Computed values

According to OFR2, Ti₂C in Cmcm (remark: doubtful: it includes the strain energy of another functional's geometry) has a formation energy from the elements of -0.71 eV atom⁻¹.

At the HSE level, BaSe₂Te in Cc (remark: doubtful: it relaxed to a cell whose proportions differ from the given one's by over 8%) shows a formation energy from the elements of -1.09 eV atom⁻¹.

According to HSE, SrFe₂O₆ in P3̄1m (remark: not the ground state) has a formation energy from the elements of -1.41 eV atom⁻¹.

At the GGA-PBEsol level, Ba3MgN in Pm-3m shows a formation energy from the elements of -0.25 eV atom⁻¹.

At the GGA-PBEsol level, Fe6InSi in P4/mmm shows a formation energy from the elements of -0.08 eV atom⁻¹.

At the r²SCAN+D3(BJ)-ATM level, LaRh2B2N in I4/mmm shows a formation energy from the elements of -1.07 eV atom⁻¹.

At the GGA-PBEsol level, In₂AlAs₃ in P3m1 shows a formation energy from the elements of -0.25 eV atom⁻¹.

According to MS-PBEl, CaMgIn in P4/nmm has a formation energy from the elements of -0.36 eV atom⁻¹.

According to PET-OMat-S (machine-learned potential), LaPtSiN in P4/nmm has a formation energy from the elements of -1.26 eV atom⁻¹.

At the r²SCAN level, Ca₆PtO₈ in Fm3̄m shows a formation energy from the elements of -2.76 eV atom⁻¹.

According to r²SCAN, MgCd₂ZnO₄ in Cm has a formation energy from the elements of -1.69 eV atom⁻¹.

According to rVV10, CdHgSeTe in P6̄m2 has a formation energy from the elements of -0.15 eV atom⁻¹.

According to PET-MAD-S 1.6 (machine-learned potential), Ti₂CN in Pmmn has a formation energy from the elements of -1.57 eV atom⁻¹.

According to GGA-PBEsol, MgHfRuPt in F4̄3m has a formation energy from the elements of -0.72 eV atom⁻¹.

At the GGA-PBEsol level, Ce₂CuO₄ in Cmce shows a formation energy from the elements of -2.55 eV atom⁻¹.

At the PET-MAD-S 1.6 (machine-learned potential) level, TaNbW₂C₃ in R3m shows a formation energy from the elements of -0.27 eV atom⁻¹.

According to PET-OMat-S (machine-learned potential), WPd₃In₂ in P4/mmm has a formation energy from the elements of -0.20 eV atom⁻¹.

According to MS0, HfRu2Si2 in I4/mmm has a formation energy from the elements of -0.66 eV atom⁻¹.

According to r²SCAN, ZrMoSi₄C₆ in Pmm2 has a formation energy from the elements of -0.10 eV atom⁻¹.

According to AM05, CuAgIn₂S₂Se₂ in P1 (remark: doubtful: it includes the strain energy of another functional's geometry) has a formation energy from the elements of -0.40 eV atom⁻¹.

According to GGA-PBEsol, HgBe3S3Te in R3m has a formation energy from the elements of -0.70 eV atom⁻¹.

According to MACE-MPA-0 (machine-learned potential), Al5N2P2As in R3m has a formation energy from the elements of -0.63 eV atom⁻¹.

At the r²SCAN level, LiAgGeO₃ in P2₁2₁2₁ shows a formation energy from the elements of -1.51 eV atom⁻¹.

According to MACE-MPA-0 (machine-learned potential), KP₃ in I4/mcm has a formation energy from the elements of 0.20 eV atom⁻¹.